At the r2SCAN+rVV10 level, the reaction Si-C + HBr → Si-Br + H-C of one molecule with one Si-C bond in amorphous SiC:H with a hydrogen content of 42 at.% (simulation cell Si40C44H60) (at one 1.9 Å bond picked for a low transition state, with the attacked Si bonded to 4 C, and the leaving C to 4 Si at angles of 84°, 104° and 136° to the bond, before the molecule comes) (remark: the glass is a bond-switching model) shows a Bader atomic charge Q of the attacked silicon centre of 2.78 e and a Bader charge q(C) of the leaving atom of -2.71 e.